Simulation summary

- aqueous [SbCl6]⁻ ion, octahedral, singlet: ωB97M-V/SMD//B3LYP-D4 with no outer waters Sb–Cl Wiberg bond index 0.62